DFT results

Compound & Symmetry & System & Method & Result \\
\hline
calcium chromate & Imma & - & r²SCAN & electron effective mass m* 2.67 mₑ \\
Ru2CoPtNi2 & P4mm & keeping the Fe2CoPtNi2 lattice & HSE06 & magnetic moment per atom 0.43 Bohr magnetons per atom \\